{"compound": "AlAuCd₂Te₄", "space_group": "I4̄2m", "method": "r²SCAN+rVV10", "theoretical bandgap [eV]": 0.91}
{"compound": "NaSe₂Tl", "space_group": "R3̄m", "method": "DFT-HSE06", "theoretical bandgap [eV]": 0.75}
{"compound": "B₂CoMo₂", "space_group": "P4/mbm", "method": "DFT-r2SCAN", "theoretical bandgap [eV]": 0.00}
{"compound": "potassium amide", "space_group": "P2₁/m", "method": "DFT-HSE06", "theoretical bandgap [eV]": 3.68}